compound & space group & system & method & lattice constant a [Å] & lattice constant c [Å] & mean distance from the doped site to its 6 nearest neighbours [Å] & change in volume per atom [%] \\
\hline
Bi$_{2}$Se$_{3}$ & R-3c, no. 167 & Ti-for-Bi substitution, substituted fraction x = 1/12 & r2SCAN & 7.329 & 19.63 & 2.656 & -3.297 \\